Calculated properties

compound & space group & expt. & theory & formation energy [eV per atom] \\
\hline
Zr3Cu2Zn3 & P-62m & - & r2SCAN & -0.20 \\
CuNaF4 & P21/c & - & r2SCAN & -2.12 \\
Sn3V12As & Pmmm & - & r2SCAN & -0.21 \\
Y3Mg3Rh2Al & P-62m & - & r2SCAN & -0.48 \\
BiCoLa3 & Pm-3m & - & r²SCAN+rVV10 & -0.52 \\
monazite CePO4 & - & formation enthalpy -1939 kJ/mol (monoclinic) & r²SCAN+U & -3.37 \\
ZnCo5Hf2B2 & P4/mbm & - & r2SCAN & -0.45 \\
MnRh2Si & P4/mmm & - & r2SCAN & -0.67 \\